{"compound": "Ni14Pd2B", "space_group": "I4/mmm", "system": "(211) surface", "method": "r2SCAN", "E_surf [J m-2]": 2.1}
{"compound": "MoRe2Al", "space_group": "Fm-3m", "method": "r2SCAN", "volume per atom [A^3/atom]": 15}
{"compound": "monoclinic In2GaAl9Sb12", "space_group": "Pm, no. 6", "method": "r2SCAN+rVV10", "density [g/cm³]": 4.63, "energy above the convex hull of competing phases [meV/atom]": 6, "energy of cohesion [eV/atom]": 3.37}
{"compound": "monoclinic In5As4P", "space_group": "P21, no. 4", "method": "r2SCAN", "volume per atom [A^3/atom]": 28}
{"compound": "monoclinic Li7Ag32AuF40", "space_group": "P2, no. 3", "method": "r2SCAN", "formation enthalpy [eV/atom]": -1.5}
{"compound": "tetragonal LiCaB9", "space_group": "P4/mmm, no. 123", "method": "r2SCAN", "volume per atom [A^3/atom]": 10}
{"compound": "orthorhombic InSb3S6", "space_group": "Cmc21, no. 36", "method": "G0W0 with the Wannier-Mott model (from r2SCAN)", "remark": "with the binding by the Wannier-Mott model", "computed optical bandgap at the G0W0/BSE level [eV]": 2.10, "G0W0-BSE energy of the first direct exciton [eV]": 2.10}
{"compound": "triclinic CuSbTe", "space_group": "P1, no. 1", "method": "r2SCAN", "formation enthalpy [eV/atom]": 0.0}
{"compound": "monoclinic Mg3CdBeTe5", "space_group": "P21, no. 4", "method": "r2SCAN+rVV10", "B0 [GPa]": 43}
{"compound": "tetragonal Ti5Au4", "space_group": "I4/mmm, no. 139", "method": "r2SCAN", "formation enthalpy [eV/atom]": -0.4}
{"compound": "rhombohedral Lu6MgPt7", "space_group": "R-3, no. 148", "method": "MS2", "magnetization M [μB per atom]": 0.0}
{"compound": "(201)-oriented tetragonal Zr2TiSi2 surface", "space_group": "P4/mbm, no. 127", "method": "r2SCAN", "E_surf [J m-2]": 2.0}
{"compound": "2-MnP4", "space_group": "P-1", "method": "r2SCAN", "elastic shear modulus [GPa]": 125, "Young's modulus [GPa]": 291}
{"compound": "(11-20)-oriented rhombohedral CuZnRhO3 surface", "space_group": "R3m, no. 160", "method": "r2SCAN", "VBM depth below vacuum [eV]": 4.9}
{"compound": "tetragonal Hg5Zn3S8", "space_group": "I-4m2, no. 119", "method": "HSE06", "computed Eg [eV]": 1.2}
{"compound": "tetragonal RbCaAs", "space_group": "P4/nmm, no. 129", "method": "r2SCAN+rVV10", "formation enthalpy [eV/atom]": -1.0}